First-principles data

WCrSi3C5 (P3m1) by PET-OMat-S (machine-learned potential) (remark: without LO-TO splitting) → top optical phonon 794 cm-1
PtAl4Ge (P4/mmm, tetragonal) by HSE06 (remark: without LO-TO splitting) → top optical phonon 362 cm-1
LaY4 (I4/m, tetragonal) by HSE06 (remark: without LO-TO splitting) → top optical phonon 126 cm-1
NbTaGe (I4/mmm, tetragonal) by HSE06 (remark: without LO-TO splitting) → top optical phonon 260 cm-1